Calculated properties

compound & system & method & remark & result \\
\hline
an O vacancy with added 2 H near the interface of amorphous HfO2 on amorphous InGaZnO4 & 0.0 Å into the amorphous HfO2 from interface 1 & DFT (r2SCAN) & one site in one model; includes a wider rearrangement of the stack; a lower structure may be missing; the passivant doesn't stay bonded at the defect; its depth differs with its charge; not checked against measurements & binding energy (positive if bound) relative to 2 free H atoms (Fermi level at the VBM of amorphous InGaZnO4) 9.30 eV; binding energy (positive if bound) relative to 2 free H atoms (Fermi level at mid-gap of amorphous InGaZnO4) 7.79 eV; binding energy (positive if bound) relative to 2 free H atoms (Fermi level at the CBM of amorphous InGaZnO4) 6.28 eV \\
defect complex V_O + 2 H near the heterointerface of an amorphous HfO$_{2}$ film on amorphous InGa$_{3}$Zn$_{2}$O$_{8}$ & a-HfO$_{2}$ side of interface 2, d = 0.1 Å & DFT (r2SCAN) & one site in one model; not checked against measurements & binding energy (positive if bound) relative to 2 free H atoms (charge 0 before and after) 4.21 eV \\
V_O–2H complex near the a-SiO$_{2}$/a-InGaZnO$_{4}$ interface in model 2 & a-InGaZnO$_{4}$ side of interface 1, d = 3.2 Å & hybrid DFT (HSE06) & one site in one model; a nearby site is lower; a lower state of another sort isn't counted; a lower structure may be missing; the passivant doesn't stay bonded at the defect; the defect moves or rebonds away from this site; an unsure charge correction; its depth differs with its charge; not checked against measurements & binding energy (positive if bound) relative to 2 free H atoms (Fermi level at the VBM of amorphous InGaZnO4) 11.68 eV; binding energy (positive if bound) relative to 2 free H atoms (Fermi level at mid-gap of amorphous InGaZnO4) 9.05 eV \\
an O vacancy with added 2 H near the interface of amorphous Al2O3 on amorphous InGaZnO4 & 0.7 Å into the amorphous InGaZnO4 from interface 2 & HISS & one site in one model; a lower structure may be missing; not checked against measurements & binding energy (positive if bound) relative to 2 free H atoms (charge +2 before and after) 5.84 eV; binding energy (positive if bound) relative to 2 free H atoms (Fermi level at the CBM of amorphous InGaZnO4) 5.84 eV \\
defect complex V_O + 2 H near the heterointerface of an amorphous HfO$_{2}$ film on amorphous In$_{2}$O$_{3}$ & a-In$_{2}$O$_{3}$ side of interface 1, d = 1.3 Å & DFT (r2SCAN) & one site in one model; a nearby site is lower; a lower state of another sort isn't counted; a lower structure may be missing; not checked against measurements & binding energy (positive if bound) relative to 2 free H atoms (charge +2 before and after) 4.71 eV \\
defect complex V_O + 2 H near the heterointerface of an amorphous Al$_{2}$O$_{3}$ film on amorphous InGaZn$_{4}$O$_{7}$ & a-Al$_{2}$O$_{3}$ side of interface 1, d = 0.1 Å & hybrid DFT (HSE06) & one site in one model; a nearby site is lower; a lower state of another sort isn't counted; a lower structure may be missing; not checked against measurements & binding energy (positive if bound) relative to 2 free H atoms (charge +2 before and after) 5.42 eV; binding energy (positive if bound) relative to 2 free H atoms (Fermi level at the CBM of amorphous InGaZn4O7) 5.42 eV \\
an O vacancy with added 2 H near the interface of amorphous Al2O3 on amorphous In3GaZn2O8 & 0.4 Å into the amorphous Al2O3 from interface 1 & DFT (r2SCAN) & one site in one model; a lower structure may be missing; not checked against measurements & binding energy (positive if bound) relative to 2 free H atoms (charge +2 before and after) 4.37 eV \\
V_O + 2H near the interface of a-Al$_{2}$O$_{3}$ on bixbyite In$_{2}$O$_{3}$(001) & in the bixbyite In$_{2}$O$_{3}$ region, d = 2.4 Å from interface 1 & DFT (r2SCAN) & one site in one model; not checked against measurements & binding energy (positive if bound) relative to 2 free H atoms (charge +2 before and after) 5.37 eV; binding energy (positive if bound) relative to 2 free H atoms (charge 0 before and after) 4.19 eV; binding energy (positive if bound) relative to 2 free H atoms (Fermi level at the CBM of bixbyite In2O3) 5.37 eV \\
an O vacancy with added 2 H near the interface of amorphous HfO2 on amorphous InGaZn4O7 & 1.8 Å into the amorphous InGaZn4O7 from interface 1 & hybrid DFT (HSE06) & one site in one model; a lower structure may be missing; its depth differs with its charge; not checked against measurements & binding energy (positive if bound) relative to 2 free H atoms (charge +2 before and after) 4.77 eV \\
an O vacancy with added 2 H near the interface of amorphous HfO2 on amorphous In3GaZn2O8 & 2.9 Å into the amorphous In3GaZn2O8 from interface 1 & hybrid DFT (HSE06) & one site in one model; includes a wider rearrangement of the stack; a lower structure may be missing; the passivant doesn't stay bonded at the defect; not checked against measurements & binding energy (positive if bound) relative to 2 free H atoms (Fermi level at the VBM of amorphous In3GaZn2O8) 9.11 eV; binding energy (positive if bound) relative to 2 free H atoms (Fermi level at mid-gap of amorphous In3GaZn2O8) 6.85 eV \\
Si vacancy with added 2 H near the interface of SiO2 on 4H-SiC(11-20) & 2.3 Å deep in the 4H-SiC, measured from interface 1 & hybrid DFT (HSE06) & one site in one model; not checked against measurements & binding energy (positive if bound) relative to 2 free H atoms (charge -2 before and after) 8.49 eV; binding energy (positive if bound) relative to 2 free H atoms (Fermi level at the CBM of 4H-SiC) 8.45 eV \\
O vacancy with added 2 H near the interface of amorphous Al2O3 on β-Ga2O3(-201) & 1.1 Å into the β-Ga2O3 from interface 1 & HISS & one site in one model; not checked against measurements & binding energy (positive if bound) relative to 2 free H atoms (charge +2 before and after) 5.93 eV; binding energy (positive if bound) relative to 2 free H atoms (Fermi level at the CBM of β-Ga2O3) 1.47 eV \\